formula & system & theory & remark & potential energy change ΔE$_{pot}$ from the resting slab and far-off projectile [eV] \\
\hline
pristine W(100) & one impact of a neutral 8 eV He atom, incident along the normal, on a line that passes 0.46 Å from W at the top and 1.80 Å from W 1.5 Å below the top, slab at 0 K, at the moment of the greatest force on the projectile & r2SCAN meta-GGA & not checked against measurements; one trajectory, not a mean & 7.15 \\
pristine Pt(111) & one impact of a neutral 6.8 eV Xe atom, target at 0 K, bombarded at 30° to the normal, line of incidence 1.75 and 1.50 Å from two Pt atoms in the top surface plane, when the incident particle experiences the largest force & r2SCAN+rVV10 on r2SCAN geometries & not checked against measurements; one trajectory, not a mean & 2.23 \\
H-Si(100)(2×1) with one Si-H bond on each dimer atom & one impact of a neutral 25 eV Ar atom, incident along the normal, on a line that passes 1.92 Å from Si 1.2 Å below the top and 0.14 Å from Si 2.5 Å below the top, slab at 0 K, at the moment of the greatest force on the projectile & RPBE on r2SCAN geometries & not checked against measurements; one trajectory, not a mean & 14.29 \\
graphite cut parallel to the (0001) plane & one impact of a neutral 48 eV Ar atom, incident along the normal, on a line that passes 0.08 Å from C at the top and 1.36 Å from C at the top, slab at 0 K, at the moment of the greatest force on the projectile & r2SCAN+rVV10 on r2SCAN geometries & not checked against measurements; one trajectory, not a mean & 21.78 \\
bare monoclinic HfO2(-111) & one impact of a neutral 15 eV Ar atom, incident along the normal, aimed at a point 0.1 Å from the highest Hf atom, on a line that passes 1.69 Å from O at the top and 0.10 Å from Hf 0.9 Å below the top, slab at 0 K, at the moment of the greatest force on the projectile & r2SCAN+rVV10 on r2SCAN geometries & not checked against measurements; one trajectory, not a mean & 12.35 \\